Computed values

[r2SCAN+rVV10] Na2CdGe2Se6 (Cc), interstitial Mn: volume change on inserting one Mn atom = 15.1 Å3, change in total magnetization of the cell upon insertion of one Mn atom = 5 Bohr magnetons
[r2SCAN+rVV10] tetragonal ordered Hg₀.₄Cd₀.₄Zn₀.₂Te (No. 119), manganese interstitial (Mnᵢ) (remark: with one Hg atom pushed out of its site): volume change on inserting one Mn atom = 17.2 Å3
[r2SCAN+rVV10] Cd2ZnSe2S (Cmc21), interstitial Mn: volume change on inserting one Mn atom = 17.9 Å3, change in total magnetization of the cell upon insertion of one Mn atom = 4.89 Bohr magnetons
[DFT (r2SCAN)] MgAl6O10 (Cm), interstitial Mn: volume change on inserting one Mn atom = 15.4 Å3, change in total magnetization of the cell upon insertion of one Mn atom = 5 Bohr magnetons
[DFT (r2SCAN)] rhombohedral ordered Hf₀.₅Ti₀.₅N (No. 166), manganese interstitial (Mnᵢ): volume change on inserting one Mn atom = 17.3 Å3, change in total magnetization of the cell upon insertion of one Mn atom = 0.00 Bohr magnetons